| crystal | symmetry | theory | net spin moment [μB per atom] |
|---|---|---|---|
| pyrochlore TlTaO₃ | - | r²SCAN | 0.00 |
| cubic Na₁₆In₄GeTe₁₂ | I23 | r²SCAN | 0.00 |